Compound	Symmetry	Case	Theory	Remark	Conduction-band effective mass [m_0]
ZrSnPtS6	P-31c	-	SCAN+rVV10	doubtful	1.22
MgInGaSiO6	R3, No. 146	-	PBEsol	-	0.30
BaSiV2O8	P-3m1, No. 164	-	r2SCAN	doubtful	2.93
sodium hexafluorotantalate	P42/mcm, No. 132	[001], [110] shear strain component = +4.5%	PBEsol	doubtful	6.50
ordered Be2MgSe0.5Te2.5	Cm, No. 8	at 1 gigapascals	PBEsol	doubtful	0.37
NaBaAgTiS4	I-4, No. 82	-	HSE06	-	1.28
arsenic(V) chloride	P21/c, No. 14	cell parameters taken from SbCl5	LDA	-	1.41
CaC2	P-1	-	optB88-vdW	-	0.44
AgAlGeO4	I-4, No. 82	(001)-plane biaxial strain: -1.2%	HLE17	-	0.63
CH3Cl3Sn	Pnma, No. 62	at 6 gigapascals	LDA	-	0.63
Tl2CaPbBr6	Fm-3m	-	vdW-DF-cx	-	0.56
NaAuS2	C2/m	-	r2SCAN	-	0.29